DFT results

Q: What does rev-vdW-DF2 give for oxygen adatom on a clean iridium (111) surface (0.98 adsorbates per nm²)?
A: The shortest interfacial O-Ir bond, adsorbate O to substrate Ir is 2.05 angstrom.